DFT results

compound & symmetry & system & method & remark & highest Γ-point phonon frequency [cm⁻¹] \\
\hline
cubic Ba$_4$Pt & Pm$\bar{3}$m & - & vdW-DF-C09 & without LO-TO splitting & 122 \\
rhombohedral Cd$_4$SSe$_3$ & R3m & -1% isotropic strain within the (0001) plane & Stillinger-Weber (force field) & without LO-TO splitting & 363 \\
A15 Ti$_3$Pt & - & - & PET-OMAD-S (machine-learned potential) & without LO-TO splitting & 311 \\
orthorhombic InGaZnO$_4$ & Imma & - & DFT (PBEsol) & without LO-TO splitting & 625 \\
ilmenite-type CaSnO$_3$ & - & -1% isotropic strain within the (0001) plane & r2SCAN meta-GGA & without LO-TO splitting & 634 \\
CaGeO3 & Pm-3m & on the lattice of CaSiO3 & DFT (PBEsol) & without LO-TO splitting & 917 \\
VIrSb & F-43m & at 2.5 GPa & DFT-LDA & without LO-TO splitting & 222 \\
PbTa2O6 & P4/mmm & +1.5% uniaxial strain along [001] & DFT (PBEsol) & without LO-TO splitting & 835 \\
orthorhombic MgPb$_2$Sn$_2$Te$_5$ & Imm2 & - & r2SCAN meta-GGA & without LO-TO splitting & 180 \\
Cu3Au-type MnNi$_3$ & - & uniaxial strain ∥ [110]: +1% & HSE06 hybrid DFT & without LO-TO splitting & 290 \\
AgGaGeSe4 & I-4 & - & r2SCAN meta-GGA & without LO-TO splitting & 274 \\
BiTiLaO6 & P312 & lattice fixed to that of LaZrBiO6 & HSE06 hybrid DFT & without LO-TO splitting & 613 \\